First-principles data

RPBE predicts that a Ge dangling bond (backed by two Si and one Ge) near the interface of SiO2 on relaxed Si0.5Ge0.5(001) (1.4 Å into the Si0.5Ge0.5 from interface 1, total charge 0, reaction: Ge• + H2 → Ge-H + H) (remark: one path at one site in one model; the same calculation in HSE06 missed its lab check) has a reaction energy from isolated reactants to isolated products of 1.79 eV.
HISS predicts that a C dangling bond (backed by three Si) near the interface of SiO2 on the polar faces of 4H-SiC (0.8 Å into the 4H-SiC from interface 2, the C face, (000-1), of 4H-SiC against SiO2, total charge 0, reaction: C• + HCl → C-Cl + H) (remark: one path at one site in one model; not checked against measurements) has a reaction energy from isolated reactants to isolated products of 2.87 eV.
HISS gives a silicon dangling bond back-bonded to one silicon and two germanium atoms near the interface of HfO2/SiO2 on Si0.75Ge0.25(001) biaxially strained to match silicon (0.6 Å into the Si0.75Ge0.25 from interface 4, the lower (001) face of Si0.75Ge0.25 against SiO2, total charge 0, reaction: Si• + H2 → Si-H + H) (remark: one path at one site in one model; an end point may not be fully relaxed; the same calculation in HSE06 missed its lab check) a reaction energy from isolated reactants to isolated products of 1.13 eV.
DFT-HSE06 predicts that an As dangling bond (back-bonded to two Ga) near the Al2O3/As-terminated GaAs(001) interface (0.7 Å into the GaAs from interface 1, the upper As-terminated (001) face of GaAs against Al2O3, total charge 0, reaction: As• + H2 → As-H + H) (remark: one path at one site in one model; not checked against measurements) has a reaction energy from isolated reactants to isolated products of 1.69 eV.
HISS predicts that a N3≡Ga• dangling bond near the SiO2/Al0.25Ga0.75N polar-face interfaces (0.6 Å into the Al0.25Ga0.75N from interface 1, the metal face, (0001), of Al0.25Ga0.75N against SiO2, total charge 0, reaction: Ga-H + HF → Ga-F + H2) (remark: one path at one site in one model; may include a change elsewhere in the stack; not checked against measurements) has a reaction energy from isolated reactants to isolated products of -0.60 eV.